Simulation summary

[GFN1-xTB (tight binding)] TiMoS4 (space group P-6m2), -0.5% uniaxial strain along [1-100] (remark: doubtful: it relaxed to a cell whose proportions differ from the given one's by over 8%): ΔE vs. the undeformed cell = 0.148 meV atom⁻¹, uniaxial stress σ (positive in tension) = -0.606 GPa